We ran r2SCAN on r2SCAN+rVV10 geometries on one H2O molecule in amorphous SiCN:H with a hydrogen content of 21 at.% (simulation cell Si46N32C26H28) (at one cell's bottleneck, in a ring of 10 Si, 6 C and 4 N atoms, centred 1.71 Å from the nearest atom of the undisturbed glass, closest contact H to H 1.60 Å) (remark: not checked against measurements; the glass is a bond-switching model; for the intact gas, which may also react with the glass) and found that its permeation energy barrier ΔE_perm (top of the easiest pathway through the glass, with the free gas as zero) is 0.16 eV and its diffusion barrier (highest point on the lowest-barrier path through the glass, relative to the lowest-energy site) is 1.20 eV.

When Si on La's site next to Zr on La's site in hexagonal La2O3 (P-3m1) (charge +1, spin 1/2, about Cs symmetry, nucleus: O with 1 Si at 1.65 Å, 1 Zr at 2.45 Å and 2 La at 2.62 Å, 2.45 Å from the atom with the most spin) is calculated with r2SCAN on HSE06 geometries (remark: this charge is never the stable one), the ¹⁷O nuclear quadrupole coupling e²Qq/h is -2.87 MHz and the Voronoi atomic spin population ρ is 0.042 electrons.

When a Si vacancy near the interface of SiO2 on 4H-SiC(11-20) (0.7 Å into the 4H-SiC from interface 2, at a site bonded to 3 C + 1 O) is calculated with HISS (remark: one site in one model; the defect moves or rebonds away from this site; includes a wider rearrangement of the stack; not converged with the cell's size; the same calculation in HSE06 missed its lab check), the position of the +2/+1 charge transition level relative to the valence-band maximum of 4H-SiC is 1.39 eV.

We ran non-spin-polarized r2SCAN+rVV10//rev-vdW-DF2 in VASP on the surface reaction SiClCH3(a) → SiCH3(a) + Cl(a) over Mo5Si3(110) (remark: the same calculation in rev-vdW-DF2 missed its lab check; these minima needn't be the lowest) and found that its forward activation energy from the local minimum immediately preceding the transition state is 0.813 eV and its reverse activation barrier from the local minimum immediately after the transition state is 1.229 eV.

We ran dielectric-dependent r2SCAN hybrid on r2SCAN geometries on As-site Te at a perfect (undissociated) screw dislocation in gallium monoarsenide (GaAs) (F-43m) (Burgers vector 1/2⟨110⟩, line along ⟨110⟩, core structure: glide set, reconstructed with a double period, one defect per 16.0 Å of line) (remark: the same calculation in r2SCAN missed its lab check in Si) and found that its defect–dislocation interaction energy at defect charge q = +1, with attraction counted as positive is 0.36 eV.

When an H atom (neighbours Zn at 1.54 Å (which has 3 O), Zn at 2.02 Å (4 O); nearest O at 2.48 and 2.58 Å) at interstitial H (charge -1; as H on metal; nearest metals Zn at 1.5 Å, Zn at 2.0 Å, Zn at 2.7 Å, Zn at 2.8 Å and Zn at 3.0 Å) in a-Ga-Zn-O (cation ratio Ga:Zn = 1:5) is calculated with r2SCAN (remark: such values missed their lab check, which had only other elements; a learned potential made the glass; usually not the lowest form at this charge), the C_Q (e²qQ/h) of ²H is 0.081 MHz and the asymmetry parameter of the nuclear quadrupole interaction is 0.01.

When vacancy-compensated Sc-doped HfO2 (monoclinic, P21/c) with 12.5% Sc on cation sites and 3.12% vacancies on O sites (epitaxially strained to the (001) plane of the polar phase at +2% biaxial strain, in its own lowest-energy orientation, single Hf28Sc4O62 SQS) is calculated with LDA (remark: not checked against measurements), the energy relative to the polar o-phase (Pca2_1) film is -79.5 meV per formula unit.

When F-43m AlSb containing 5.4×10²⁰ cm⁻³ of Si_Sb defects (3.12% of Sb sites) (periodic impurity array (q = 0), undoped r2SCAN+rVV10 latt. params., w/o SOC) is calculated with TASK on r2SCAN geometries (remark: the same calculation in HSE06 missed its lab check), the rigid-band optical mass of the undoped host at the same hole density is 0.409 m₀ and the unscreened Drude plasma frequency of the pure host with equivalent rigid-band hole doping is 1.34 eV.